| formula | space group | method | K$_0$ [GPa] |
|---|---|---|---|
| Ge2 Pb3 Te5 | No. 166 | PET-OMat-S (machine-learned potential) | 44 |